Computed values

At the PET-OMat-S (machine-learned potential) level, NiAs-type IrSn (at p = 1.5 GPa) shows a minimum optical phonon frequency ω_min at the Γ point (imaginary modes negative) of 99.76 cm-1.
At the DFT (PBEsol) level, Ba₂LuAsO₆ (Fm-3m) (remark: doubtful) shows a hole effective mass (harmonic mean over directions) of 1.647 m0.
At the r2SCAN+rVV10 level, Sn2ZrS3Te3 (P3m1) shows a bulk modulus B of 31 GPa.
At the r2SCAN meta-GGA level, BaPd₂Al (P6₃/mmc) shows a near-Fermi-level density of states (DOS, window half-width ≈ 0.2 eV) of 0.440 states/eV per atom.